calcium- and titanium-codoped wurtzite GaN, with 16.7% and 16.7% of cation sites occupied, respectively ((0001) film, biaxial strain ε = 0%, one quasi-random cation arrangement in a Ga32Ca8Ti8N48 cell) was studied in PBEsol (remark: not checked against measurements), where its longitudinal sound speed along c at open circuit equals 6.87 km/s.
a Ge dangling bond (backed by two O and one Ge) near the interface of GeO2 on Ge(001) (model 2) (1.1 Å into the amorphous GeO2 from interface 1, total charge 0, reaction: Ge• + HF → Ge-F + H) was studied in LC-ωPBE (remark: one path at one site in one model; a route with other bond changes is lower; an end point may not be fully relaxed; more than one step, with one saddle converged; the path dips below its start; not checked against measurements), where its forward barrier equals 1.97 eV.
An O atom (bonded to 2 In and 1 Ga at 1.82 to 2.09 Å) in amorphous In-Ga-Zn-O (In:Ga:Zn = 3:1:1) (no defects, quench #4) was studied in r2SCAN with semicore states (remark: such values missed their lab check; a learned potential made the glass), where its quadrupole coupling C_Q of ¹⁷O equals 5.27 MHz.
Within HSE06, W on Ga's site with added H near the interface of amorphous Al2O3 on amorphous InGaZnO4 (6.7 Å into the amorphous InGaZnO4 from interface 1) (remark: one site in one model; includes a wider rearrangement of the stack; not checked against measurements) is found to have a binding energy (positive if bound) relative to interstitial H 4.7 Å into the amorphous InGaZnO4 (Fermi level at the VBM of amorphous InGaZnO4) of -0.49 eV, a binding energy (positive if bound) relative to interstitial H 4.7 Å into the amorphous InGaZnO4 (Fermi level at mid-gap of amorphous InGaZnO4) of -0.49 eV and a binding energy (positive if bound) relative to interstitial H 4.7 Å into the amorphous InGaZnO4 (Fermi level at the CBM of amorphous InGaZnO4) of -0.49 eV.
Within r2SCAN, Co-site Ni at the Σ11 symmetric tilt grain boundary with (113) boundary plane and [1-10] tilt axis in fluorite CoSi2 (A = 0.94 nm² per solute) (remark: not checked against measurements; the host has moments that may be an artifact; the fracture surfaces are metastable) is found to have a Rice-Wang change in the work of separation per solute atom (negative if embrittling) (solute at its most stable site on either fracture surface) of -0.42 eV, a change in the work of separation per area (solute at its most stable site on either fracture surface) of -0.07 J/m² and a free-surface segregation energy from a substitutional site in bulk CoSi2 (negative if bound) (solute at its most stable site on either fracture surface) of -0.29 eV.
the electron-attachment-induced fragmentation of vapor-phase AuCl(N2) into Au(N2)⁻ and neutral Cl was studied in ωB97M-V//ωB97X-D3(BJ) (remark: not checked against measurements; unsure, as CCSD(T) disagrees), where its thermochemical threshold energy at 0 K equals 2.14 eV.
Ta(C2H5)Cl4* → Ta(C2H4)Cl4* + H* on the Al-terminated Al3Ta(110) surface was studied in optB88-vdW//rev-vdW-DF2 (remark: this method puts whole depositions too far uphill), where its reaction energy (each species adsorbed separately) equals 0.32 eV.
(cyclopentadienyl)tris(dimethylamido)hafnium adsorbed on methylated amorphous SiO2 (a model of SiOCH), with 2.8 Si-CH3 and 1.4 OH per nm² (1.45 nm² cell, gas at 10 Pa) was studied in transition-state theory on rev-vdW-DF2//r2SCAN+rVV10 (remark: not checked against measurements; one patch of a glass that a learned potential made; the slab may have a lower form), where its log10 of the equilibrium fractional coverage by the intact molecule, ignoring reactions (250 °C) equals -7.6.
Within PBE0-D3(BJ)//ωB97X-D3(BJ), the removal of NiPr2 from gaseous SiH2(NiPr2) to leave SiH2 (remark: not checked against measurements) is found to have a bond dissociation energy at 0 K of 3.02 eV.
1,3-cyclohexadiene adsorbed on hydroxylated α-Al2O3(0001), with 15.3 bridging OH per nm² (molecularly adsorbed at 0.73 per nm²) was studied in r2SCAN+rVV10, where its shortest nonbonded distance from adsorbate C to surface H equals 2.37 Å.
InCuY (P-62m) (cell and coordinates from the r²SCAN meta-GGA) was studied in r2SCAN, where its mean Fermi velocity equals 5.70 ×10⁵ m/s.
an M-phase (P21/c) Hf0.5Zr0.5O2 (010) film with 6 layers of metal ions and vacuum on both sides (alternating planes of hafnium and zirconium, uptake of 2 NH3 per 27 Å² cell on each face) was studied in one-shot HSE06 on r2SCAN+rVV10 orbitals and geometries (remark: this method missed its lab check; sensitive to the arrangement of H; the k-mesh can miss a band edge), where its ionisation energy (from the bulk band edge, face with the higher vacuum level) equals 5.53 eV and its ionisation energy (from the bulk band edge, face with the lower vacuum level) equals 5.46 eV.
the aqueous cleavage of the Si-Cl bond of SiCl(OH)2-Cl by F⁻ (3 further explicit waters, etchant at 1 mol/L, associative path) was studied in r2SCAN-D4/SMD//B3LYP-D4 (remark: this method missed its lab check; the change with temperature is unreliable), where its log10 of the Eyring rate per bond in s⁻¹ (80 °C, 1 mol/L of etchant) equals 7.5.
gaseous Ni(CO)2 (name: dicarbonylnickel) was studied in binary-encounter-Bethe (BEB) theory on Hartree-Fock orbitals with an ωB97M-V threshold (remark: not checked against measurements; its ionization threshold is unsure; Hartree-Fock's electronic state may differ from DFT's), where its total electron-impact ionization cross section at 8 eV equals 0.0189 Å², its total electron-impact ionization cross section at 10 eV equals 0.162 Å², its total electron-impact ionization cross section at 12 eV equals 0.446 Å², its total electron-impact ionization cross section at 15 eV equals 0.963 Å², its total electron-impact ionization cross section at 20 eV equals 2.06 Å² and its total electron-impact ionization cross section at 30 eV equals 4.52 Å².
the gas-phase dissociation Mo(NtBu)(OH)2 → Mo(OH)2 + NtBu was studied in r2SCAN-D4//ωB97X-D3(BJ) (remark: not checked against measurements; a ground state's spin is unsure), where its bond dissociation energy at 0 K equals 4.64 eV.
Within RPBE, Co substituting for Si at the coincidence interface of Si-terminated CoSi2(111) with bcc Ta(110) (one antisite atom in 1.22 nm², cells matched 5:8 at the surfaces, in-plane twist 24.7°, Ta strains 0.5% and -1.5%) (remark: not checked against measurements; an idealized interface, with no sites tried inside the Ta; the antisite atom relaxes over 1 Å off that site) is found to have a segregation energy from a substitutional site in bulk CoSi2 (negative if bound) (most stable site) of -1.02 eV.
gaseous Nb(NtBu)Br3⁺ (doublet, cation of: tribromo(tert-butylimido)niobium) was studied in ωB97X-D3(BJ), where its lowest Hirshfeld spin population on one Br atom equals 0.00 and its highest Hirshfeld spin population on one Br atom equals 0.11.
Within r2SCAN, a Ga atom (bonded to 5 O; 3.36 Å from the defect) at an O vacancy holding one H (charge +1; as H on metal; the missing O was bonded to 3 In; nearest metals In at 2.1 Å, In at 2.1 Å, In at 2.2 Å, Zn at 2.9 Å and Ga at 3.4 Å) in InGaZnO4 quenched into the amorphous state at 3 K ps⁻¹ (remark: not checked against measurements; a learned potential made the glass; without the cell's charged background, about 0.2 eV higher per unit of positive charge; with the core hole its sign may differ) is found to have an initial-state Ga 1s binding-energy shift (relative to its element's mean in the defect-free film) of 0.35 eV and an initial-state Ga 1s binding-energy shift (relative to the same atom without the defect) of 0.12 eV.
Within HISS + one-dimensional multiphonon theory with HSE06 coupling, Au on Si's site in 4H-SiC (P63mc) (on the hexagonal site of Si, net spin 2 μB at charge +1 and 3 μB at charge 0) (remark: such values missed their lab check badly, and real capture can be far faster) is found to have a direct multiphonon capture cross-section at 300 K (hole capture at charge 0) of 9.7e-16 cm².
Within PBEsol ΔSCF on r2SCAN+rVV10 geometries, a C atom (in C10H31N5Ta, which has no bond to the surface; bonded to 3 H and N; one of 10 alike) of reacted Ta(NMe2)5 (turned into C10H31N5Ta (with H from the slab, with no bond to the surface)) on Ru(0001), with a full layer of H in fcc hollows (coverage 0.99 per nm²) (remark: not checked against measurements; other products may be lower; the hole is probably overscreened in this small cell; a charge-transfer final state, so the main line may lie higher) is found to have a core-level C 1s binding-energy shift (relative to C bonded to 3 H and N in gaseous Ta(NMe2)5, after adding the adsorbate-free surface's work function) of 0.66 eV.
Within PBE0-D3(BJ)//ωB97X-D3(BJ), the gas-phase oxidative addition Pt(acac)2 + H2O → PtH(acac)2(OH) (acac: acetylacetonate) (remark: the same calculation in ωB97M-V missed its lab check on transition metals' reaction enthalpies; a species has a lower, rearranged form) is found to have a reaction enthalpy at 298 K of 103.4 kJ/mol.
Within rev-vdW-DF2//r2SCAN+rVV10, the reaction HfI2* + 2 Cl* → Hf vacancy + HfCl2I2(g) at a top Hf atom (originally bonded to 4 O and 3 Cl) on Cl-terminated (-111) surface of monoclinic HfO2 with 9.2 Cl atoms per nm² (1.31 nm² supercell) (remark: not checked against measurements; includes the strain of a crowded layer; may include a rearrangement of the surface) is found to have a desorption energy of the etch product of 1.12 eV.
Within harmonic transition-state theory on rev-vdW-DF2, the dissociation of adsorbed cyclo[C(CH2CH3)(SiH3)CHCHCHCH] into adsorbed EtCp and SiH3 on the Si-terminated IrSi(011) surface (lattice parameters b < a < c) (remark: this method missed its lab check on barriers; a much lower path may exist; it probably has a faster way to split; further bonds break past the saddle) is found to have a log10 of the forward rate constant in s⁻¹ (200 °C) of -0.5, a log10 of the forward rate constant in s⁻¹ (300 °C) of 2.2, a log10 of the forward rate constant in s⁻¹ (400 °C) of 4.0, a log10 of the backward rate constant in s⁻¹ (300 °C, per site at unit coverages) of -8.0 and a log10 of the reaction probability per collision from the gas (300 °C) of -1.9.
Within r2SCAN on r2SCAN+rVV10 geometries, a C atom (in C5CrO5; bonded to O and Cr) of reacted Cr(CO)6 (split into C5CrO5 (on Cu) and CO (on Cu)) on Cu(111) (clean surface) (θ = 1.14 nm⁻²) (remark: other products may be lower) is found to have a Bader charge of C (ground state) of 0.95 e.
gaseous La(vinyl)Cl2 (name: dichloro(vinyl)lanthanum) was studied in ωB97M-V//ωB97X-D3(BJ), where its root-mean-square radius of the orbital emptied by vertical ionization equals 1.6 Å.
Within r2SCAN+rVV10, the band of the symmetric Mo-O stretch of O bonded to three Mo (mixed with the motion of the slab's own bonds; 8 modes per cell) on Mo(110), with half a layer of O in threefold hollows (2×1) (1.1 nm² surface cell) (remark: such values missed their lab check in r2SCAN+rVV10) is found to have a harmonic wavenumber of the band's lowest mode of 543 cm-1 and a harmonic wavenumber of the band's highest mode of 600 cm-1.
A Ti atom (in C9H21O6Ti; bonded to 3 O, and to 2 O of the surface) of the adsorbed product of the step O-Ti(OiPr)3* + O3 → O-Ti(OiPr)2(OCMe2-OOOH)* (earlier: Ti(OiPr)4 binds at O-H and loses OiPr as iPrOH) on hydroxyl-covered anatase TiO2(001) with a terminal OH density of 4.7 × 10¹⁴ cm⁻² (θ = 0.78 nm⁻²) was studied in r2SCAN ΔSCF on r2SCAN+rVV10 geometries (remark: its lab check passed, but had no case like this; the real surface's full reconstruction is left out; the product may have lower forms; less sure for a transition metal in a compound), where its core-level Ti 2p3/2 binding-energy shift (relative to the substrate's own line) equals -0.86 eV, its initial-state part of the Ti 2p3/2 shift (relative to the substrate's own line) equals -1.28 eV and its final-state (screening) part of the Ti 2p3/2 shift (relative to the substrate's own line) equals 0.42 eV.
Within PBEsol ΔSCF on HSE06 geometries, a C atom (bonded to 4 Si at 1.74 to 1.85 Å; 2.2 Å from the defect's centre; 1.8 Å into the 4H-SiC from the interface at the Si face (0001) of 4H-SiC) at a C dangling bond (backed by three Si, a C adatom over a second-layer C) (charge 0; spin moment 1 μB; 0.4 Å into the amorphous SiO2 from the interface at the Si face (0001) of 4H-SiC) in a stack of nitrogen-containing SiO2 on the ±(0001) surfaces of 4H-SiC (remark: atoms' shifts narrowly missed their lab check; one small model of the interface) is found to have an initial-state part of the C 1s shift (relative to the mean line inside the 4H-SiC without the defect) of -0.97 eV and a final-state (screening) part of the C 1s shift (relative to the mean line inside the 4H-SiC without the defect) of 0.04 eV.
gaseous InBrI (name: bromoiodoindium) was studied in binary-encounter-Bethe (BEB) theory on Hartree-Fock orbitals with an ωB97M-V threshold (remark: not checked against measurements), where its peak total electron-impact ionization cross section equals 13.1 Å² and its electron energy at the peak of the ionization cross section equals 60 eV.
A Ga atom (bonded to 6 O at 1.87 to 2.05 Å) in amorphous In-Ga-Zn oxide (In:Ga:Zn = 2:2:1) (defect-free, quenched sample 5) was studied in LAK on r2SCAN geometries (remark: such values missed their lab check; a learned potential made the glass), where its quadrupole coupling C_Q of ⁷¹Ga equals -17.7 MHz.
IrH⁻ → H⁻ + Ir (gas phase) was studied in ωB97M-V//ωB97X-D3(BJ) (remark: not checked against measurements; includes a large, rough spin-orbit shift), where its dissociation energy at 0 K equals 3.40 eV.
the C–Cr pair (neutral atoms, isolated) (lowest-lying state found, measured from the free-atom dissociation limit) was studied in scalar-relativistic Hartree-Fock (remark: not checked against measurements), where its interaction energy (1.4 Å apart) equals 3.090 eV.